Simulation summary

LAK ΔSCF on r²SCAN geometries run on a-In–Ga–Zn–O with cation ratio In:Ga:Zn = 10:1:1, O atom (of a hydroxyl; neighbours In at 2.13 Å (which has 6 O), In at 2.25 Å (6 O), In at 2.34 Å (6 O); H at 1.008 Å; 1.01 Å from the defect) at interstitial H (charge +1; as a hydroxyl; nearest metals Zn at 2.2 Å, In at 2.6 Å, In at 2.7 Å, In at 2.8 Å and In at 2.9 Å) (remark: a learned potential made the glass; without the cell's charged background, about 0.2 eV higher per unit of positive charge) finished: core-level O 1s binding-energy shift (relative to its element's mean in the defect-free film) = 1.60 eV
r²SCAN ΔSCF on r²SCAN+rVV10 geometries run on SiO2(101) (α-cristobalite, single SiOH: 4.9 nm⁻²), O atom (in C4H12NO3Si; bonded to 2 O) of the adsorbed product of the step O-SiMe2(NMe2)* + O3 → O-SiMe(NMe2)(CH2-OOOH)* (earlier: SiMe2(NMe2)2 binds at O-H and loses NMe2 as HNMe2), coverage 0.61 per nm² (remark: not checked against measurements; the product may have lower forms; less sure, as electrons probably drifted into a level that the hole pulls down) finished: core-level O 1s binding-energy shift (relative to O bonded to 2 O in gaseous O3) = -7.04 eV, final-state (screening) part of the O 1s shift (relative to O bonded to 2 O in gaseous O3) = -2.38 eV
HSE06 ΔSCF on r²SCAN geometries run on tetragonal strontium titanate (space group I4/mcm), defect pair of a missing O atom and a missing Ti atom (V_O–V_Ti), charge -2, on the O site with 2 Ti at 1.96 Å and 4 Sr at 2.67 to 2.85 Å, atom: O with 1 Ti at 1.78 Å and 4 Sr at 2.57 to 2.74 Å, 2.1 Å from the defect (remark: such values missed their lab check) finished: core-level O 1s binding-energy shift (relative to the same site in the perfect crystal) = -0.53 eV, core-level O 1s binding-energy shift (relative to the mean over O's sites in the perfect crystal) = -0.52 eV
HSE06 ΔSCF on r²SCAN geometries run on a-InGaZnO4, O atom (neighbours Ga at 1.81 Å (which has 4 O), In at 2.06 Å (5 O), In at 2.14 Å (5 O); 2.72 Å from the defect) at interstitial H (charge -1; as H on metal; nearest metals In at 1.8 Å, In at 2.0 Å, Ga at 3.0 Å, Ga at 3.0 Å and In at 3.1 Å) (remark: not checked against measurements; a learned potential made the glass; usually not the lowest form at this charge; includes a lasting rearrangement of the glass; without the cell's charged background, about 0.2 eV higher per unit of positive charge) finished: core-level O 1s binding-energy shift (relative to its element's mean in the defect-free film) = -0.39 eV
HSE06 ΔSCF on r²SCAN geometries run on alpha-Al2O3 (space group R-3c), Sb on Al's site, charge -2, atom: O with 3 Al at 1.81 to 1.91 Å, 1 Sb at 2.10 Å and 1 O at 2.30 Å, 2.1 Å from the defect (remark: such values missed their lab check) finished: core-level O 1s binding-energy shift (relative to the perfect crystal) = -1.42 eV
LAK ΔSCF on r²SCAN geometries run on amorphous In-Zn oxide (In:Zn = 1:1), O atom (neighbours Zn at 1.94 Å (which has 4 O), In at 2.05 Å (5 O), Zn at 2.16 Å (4 O), In at 2.23 Å (6 O); 2.89 Å from the defect) at an O vacancy holding one H (charge +1; as H on metal; the missing O was bonded to 1 In and 3 Zn; nearest metals Zn at 1.9 Å, Zn at 2.0 Å, Zn at 2.2 Å, In at 2.4 Å and Zn at 3.0 Å) (remark: not checked against measurements; a learned potential made the glass; without the cell's charged background, about 0.2 eV higher per unit of positive charge) finished: core-level O 1s binding-energy shift (relative to its element's mean in the defect-free film) = -0.22 eV
HSE06 ΔSCF on r²SCAN geometries run on a-In2O3, O atom (neighbours In at 2.08 Å (which has 5 O), In at 2.18 Å (6 O), In at 2.20 Å (5 O)), defect-free, quenched sample 1 (remark: not checked against measurements; a learned potential made the glass) finished: core-level O 1s binding-energy shift (relative to its element's mean in the defect-free film) = -0.05 eV
LAK ΔSCF on r²SCAN geometries run on amorphous In-Ga oxide (In:Ga = 1:1), O atom (neighbours Ga at 1.89 Å (which has 4 O), Ga at 2.09 Å (5 O), In at 2.16 Å (6 O), In at 2.21 Å (5 O)), defect-free, quenched sample 3 (remark: not checked against measurements; a learned potential made the glass) finished: core-level O 1s binding-energy shift (relative to its element's mean in the defect-free film) = 0.41 eV
r²SCAN ΔSCF on HSE06 geometries run on SiO2 on (001)-oriented Si, O atom (bonded to 2 Si at 1.62 to 1.63 Å with an angle of 148°; 2.0 Å from the defect's centre; 0.7 Å into the Si from the interface) at a Si dangling bond (backed by two Si and one O) with added F (charge 0; 0.7 Å into the Si from the interface) in a stack (remark: atoms' shifts narrowly missed their lab check; one small model of the interface) finished: core-level O 1s binding-energy shift (relative to the same atom without the defect) = 0.16 eV
PBEsol ΔSCF on r²SCAN geometries run on monoclinic hafnium oxide, defect pair of a N dopant on an O site and a missing O atom (N_O–V_O), charge +1, on the O site with 3 Hf at 2.04 to 2.14 Å and the O site with 4 Hf at 2.14 to 2.25 Å, atom: O with 4 Hf at 2.02 to 2.29 Å, 4.1 Å from the defect (remark: such values missed their lab check) finished: core-level O 1s binding-energy shift (relative to the same site in the perfect crystal) = 0.56 eV, core-level O 1s binding-energy shift (relative to the mean over O's sites in the perfect crystal) = 0.80 eV
PBEsol ΔSCF on r²SCAN geometries run on β-gallium oxide (space group C2/m), defect pair of the O self-interstitial and the O self-interstitial (O_i–O_i), charge 0, on the O site with 3 Ga at 1.84 to 1.94 Å, atom: O with 3 Ga at 1.84 to 1.90 Å, 2.5 Å from the defect (remark: such values missed their lab check) finished: core-level O 1s binding-energy shift (relative to the same site in the perfect crystal) = -0.43 eV, core-level O 1s binding-energy shift (relative to the mean over O's sites in the perfect crystal) = -0.65 eV
LAK ΔSCF on r²SCAN geometries run on amorphous In-Ga-Zn oxide (In:Ga:Zn = 3:1:2), O atom (of a hydroxyl; neighbours Zn at 2.14 Å (which has 5 O), In at 2.15 Å (6 O), In at 2.57 Å (6 O); H at 0.979 Å; 0.98 Å from the defect) at interstitial H (charge +1; as a hydroxyl; nearest metals Zn at 2.4 Å, In at 2.5 Å, In at 2.7 Å, Ga at 3.0 Å and In at 3.0 Å) (remark: a learned potential made the glass; without the cell's charged background, about 0.2 eV higher per unit of positive charge) finished: core-level O 1s binding-energy shift (relative to its element's mean in the defect-free film) = 1.04 eV
r²SCAN ΔSCF on HSE06 geometries run on amorphous SiO2 capped with amorphous Al2O3, O atom (bonded to 1 Si at 1.64 Å and 1 Al at 1.68 Å with an angle of 129°; 3.5 Å from the defect's centre; 0.7 Å into the amorphous SiO2 from the interface) at interstitial H (charge +1; 1.5 Å into the amorphous SiO2 from the interface) in a stack (remark: atoms' shifts narrowly missed their lab check; one small model of the interface; includes a wider rearrangement of the stack; not converged with the cell's size) finished: core-level O 1s binding-energy shift (relative to the same atom without the defect) = 0.06 eV
r²SCAN ΔSCF on HSE06 geometries run on HfO2/SiO2 on Si(001) (model 2), O atom (bonded to 2 Si at 1.62 to 1.67 Å with an angle of 144°; 3.0 Å from the defect's centre; 1.0 Å into the amorphous SiO2 from the Si/SiO2 interface at the channel's upper face) at a Si dangling bond (backed by three Si) (charge 0; spin moment 1 μB; 0.8 Å into the Si from the Si/SiO2 interface at the channel's upper face) in a stack (remark: atoms' shifts narrowly missed their lab check; one small model of the interface; the mean of any spin-split line) finished: core-level O 1s binding-energy shift (relative to the mean line inside the amorphous SiO2 on the channel's upper face without the defect) = -0.96 eV
PBEsol ΔSCF on r²SCAN+rVV10 geometries run on bare Ru(0001) slab, O atom (in O3Ru; bonded to Ru, and to 2 Ru of the surface) of the adsorbed product of the step RuO4 → RuO3* + O*, coverage 0.99 per nm² (remark: not checked against measurements; the product may have lower forms) finished: core-level O 1s binding-energy shift (relative to O bonded to Ru in gaseous RuO4, after adding the adsorbate-free surface's work function) = -4.03 eV
LAK ΔSCF on r²SCAN geometries run on amorphous In-Ga-Zn oxide (In:Ga:Zn = 2:2:1), O atom (neighbours Ga at 1.86 Å (which has 5 O), Ga at 1.88 Å (4 O), Zn at 2.13 Å (5 O)), defect-free, quenched sample 2 (remark: not checked against measurements; a learned potential made the glass) finished: core-level O 1s binding-energy shift (relative to its element's mean in the defect-free film) = -0.59 eV